## CaCdC₂O₆ in R3̄, no. 148, on the lattice of CaMgC2O6
GGA-PBEsol results
calculated Eg (direct): 5.037 eV

## Hf₂VS₆ in R3̄, no. 148
AM05+SOC results
calculated bandgap: 0.00 eV

## Rb2SrSn2S4 in C2/m, +2% biaxial strain in the (001) plane, other dimensions held
r²SCAN results
electron band mass: 0.44 m_0

## V₄InC₂As in P6̄m2, no. 187
r²SCAN+rVV10 results
mean density of states in a window of roughly ±0.2 eV centred on EF: 0.615 states/eV per atom

## In2TeS in Ima2, -1.2% biaxial strain in the (001) plane
PET-OMat-S (machine-learned potential) results
energy difference ΔE with respect to the unstrained lattice: 1.116 meV/atom
mean in-plane stress (negative in compression): -0.491 GPa

## AgCo4 in I4/m, on the lattice of RhCo4
GGA-PBEsol results
net spin moment: 1.28 μB per atom

## V₆N in P3̄1m, no. 162
HSE results
calculated bandgap: 0.00 eV

## Cd₃Be₂SSe₄ in R3m, no. 160
MACE-MPA-0 (machine-learned potential) results
remark: without LO-TO splitting
highest phonon wavenumber at q = 0 (without LO–TO splitting): 530 1/cm

## Rh₂Pd₃ in R3̄m, no. 166, at 4 GPa
BEEF-vdW results
mean atomic volume: 14.8 Å^3/atom

## Ge₃Si₂C in P3m1, no. 156, +2% biaxial strain in the (10-10) plane
GGA-PBEsol results
mean density of states in a window of roughly ±0.4 eV centred on EF: 0.165 states/eV per atom
energy difference ΔE with respect to the unstrained lattice: 8.588 meV/atom
mean in-plane stress (negative in compression): 3.825 GPa

## Mn₄NiC₂As in P6̄m2, no. 187
HSE results
mean density of states in a window of roughly ±0.2 eV centred on EF: 0.225 states/eV per atom
spin polarization P close to the Fermi level: 22.10 %
maximum site-projected spin moment: 3.510 μB

## Cs₃VTe₄ in I4̄3m, no. 217
HSE03 results
mean atomic volume: 48.6 Å^3/atom

## Mg₂CdCo₄O₇ in R3m, no. 160
r²SCAN results
crystallographic density Dx: 4.896 g/cm³
nearest-neighbor distance averaged over all atoms: 1.972 Å
unit cell dimension a: 3.253 Å
c-axis lattice parameter: 56.49 Å
mean Co-site bond distance (CN = 4): 1.975 Å

## Sn₄Zn₄Te₃Se₅ in Cm, no. 8
vdW-DF results
mean density of states in a window of roughly ±0.4 eV centred on EF: 0.097 states/eV per atom

## InGa₇Te₂Se₆ in P3m1, no. 156, +2.4% biaxial strain in the (0001) plane
HSE06+D3 results
remark: doubtful: the cell may not be fully relaxed
c-axis lattice parameter: 32.80 Å
crystallographic density Dx: 4.967 g/cm³
nearest-neighbor distance averaged over all atoms: 2.523 Å
minimum distance from Ga to its nearest neighbors: 2.447 Å
maximum first-shell bond length around gallium: 2.630 Å
perpendicular strain ε⊥ along the (0001) normal: -2.203 %

## In₃GaSb₄ in I2₁2₁2₁, no. 24
HSE results
calculated bandgap: 0.33 eV